DFT results

r²SCAN run on Nb3Mn2Fe (P4/mmm) finished: L* (CIELAB colour) = 83, CIELAB a* (+ red, − green) = 0.00, CIELAB b* = 1, CIELAB chroma C* = 1
r²SCAN run on Ca2NiC2 (#15) finished: L* (CIELAB colour) = 63, CIELAB a* (+ red, − green) = -4, CIELAB b* = -4, CIELAB chroma C* = 6